DFT results

According to rev-vdW-DF2, Ba3Sr5Ca2Zn2 (space group Imm2) (remark: doubtful: it includes the strain energy of another functional's geometry) has an E_mix (ref. Ba4CaZn and Sr4CaZn, both P4/mmm) of -4.864 meV/atom.
At the SG4 level, a neutral indium interstitial in In7GaP7Sb (space group Cm) (32 atoms per supercell) shows a calculated ε(lowest unoccupied) − ε(highest occupied) of 0.000 eV.
At the hybrid DFT (HSE06) level, a tantalum dopant on a zirconium site (8-fold site) in Mn5Si3-type Zr5Si3 (1 out of 20) shows a substitutional energy of 0.26 eV.
At the RPA@r2SCAN level, C40 VGe2 shows a formation energy from the elements of -0.18 eV atom⁻¹.
According to DFT (r2SCAN), Ca3YHf2As6 (010) (space group C2/m) (t_film = 17.8 Å) has a density of states N(E) averaged over approximately EF ± 0.2 eV of 0.344 states/eV per atom.
At the PET-MAD-S 1.6 (machine-learned potential) level, Ti3MoRh (space group Cmcm) shows a frequency of the lowest Γ-point optical mode (negative values denote imaginary frequencies) of 112.4 cm-1.
According to BEEF-vdW, ScHfIrCo (110) (space group F-43m) (t_film = 6.7 Å) has a density of states N(E) averaged over approximately EF ± 0.2 eV of 0.750 states/eV per atom, an electron spin polarization in an energy window around EF of -7.23 % and a maximum atom-resolved spin moment of 0.501 Bohr magnetons.
According to hybrid DFT (HSE06), a neutral silicon-site vacancy in BaCaGa2Si2 (space group P63/mmc) (36 atoms per supercell) has a density of states N(E) averaged over approximately EF ± 0.4 eV of 0.356 states/eV per atom.
At the mBEEF level, La2RuPd (space group Fm-3m) shows a density of states N(E) averaged over approximately EF ± 0.2 eV of 0.541 states/eV per atom and a mean carrier speed at the Fermi energy of 4.132 10⁵ m/s.
At the DFT-PBEsol level, a rubidium dopant on a potassium site in KNbO3 (space group Fd-3m) (1 out of 8) shows a calculated largest gap near EF of 3.206 eV and a calculated ε(lowest unoccupied) − ε(highest occupied) of 3.206 eV.
According to rev-vdW-DF2, Cd substituting for In in Ta3In (space group Pm-3n) (1 in 8) has a density of states N(E) averaged over approximately EF ± 0.4 eV of 1.232 states/eV per atom.
According to DFT-PBEsol, Ta2WSn (space group Ama2) has an average volume per atom of 17.5 A^3/atom.